First-principles data

## amorphous Al2O3 with 7.2 OH per nm², reaction [C6H6N]* + MoOCl4 → Cl* + [C6H6N]MoOCl3 at a full inhibitor layer of aniline (bound by aniline + OH* → C6H6N* + H2O; 4.5 per nm²), 1.11 nm² cell
rev-vdW-DF2//r2SCAN+rVV10 results
remark: not checked against measurements; a higher saddle may lie on the way; from a constrained structure, not a true saddle; one patch of a glass that a learned potential made; the adsorbed precursor is ionized, so this holds only at about one per cell; the constraint may raise the top; the slab has a lower form
Ea from the adsorbed state: 3.74 eV

## β-Si3N4(0001) surface with 6.0 NH2/nm² and 6.0 NH/nm², reaction N-H* + AlCl3 → N-AlCl2* + HCl (first ligand exchange), 1.50 nm² supercell
rev-vdW-DF2//r2SCAN+rVV10 results
remark: r2SCAN+rVV10 missed its lab check on barriers; the saddle may be that of another motion
activation barrier from the adsorbed state: 1.34 eV
transition state energy with respect to the isolated reactants: -0.84 eV
reverse activation barrier with an intermediate as starting state: 0.26 eV
overall reaction barrier, maximum energy rise from any state to a subsequent state, including product desorption: 1.66 eV

## SiOCH, modeled as methylated amorphous SiO2 with 2.8 Si-CH3 and 1.4 OH per nm², reaction O-H* + SiH3(NSi2H6) → O-SiH2(NSi2H6)* + H2, surface cell area 1.45 nm²
ωB97M-V//r2SCAN+rVV10 results
remark: r2SCAN+rVV10 missed its lab check on barriers; one patch of a glass that a learned potential made; the slab may have a lower form
Ea from the adsorbed state: 1.58 eV
TS energy relative to separated reactants: 0.95 eV

## amorphous HfO2 with 6.7×10¹⁴ OH/cm², reaction [C6H5N]H* + Hf(NEtMe)4 → [C6H5N]Hf(NEtMe)3* + HNEtMe (Hf(NEtMe)4 = tetrakis(ethylmethylamido)hafnium) at a full inhibitor layer of aniline (bound by aniline + OH* → C6H6N* + H2O; 4.2 per nm²), less one molecule per cell,, surface cell area 1.19 nm²
r2SCAN+rVV10 results
remark: not checked against measurements; crowded by its periodic images; one patch of a glass that a learned potential made
Ea from the adsorbed state: 1.12 eV